DFT results

| formula | space group | method | remark | energy of mixing from WMoTe4 and WZrTe4 in the Pmn21 structure [meV/atom] |
|---|---|---|---|---|
| tungsten zirconium molybdenum telluride (W2ZrMoTe8) | Pm | r²SCAN+D3(BJ)+SOC | doubtful: it includes the strain energy of another functional's geometry | 11.89 |